First-principles data

rock-salt MgO, defect pair of a lithium atom occupying a magnesium lattice site and a boron atom occupying a magnesium lattice site, q = 0, point group Cs | HSE06 at r²SCAN's lattice | average distance between the defect B atom and 3 neighboring O atoms 1.402 Å | average distance between the defect Li atom and 2 neighboring O atoms 1.990 Å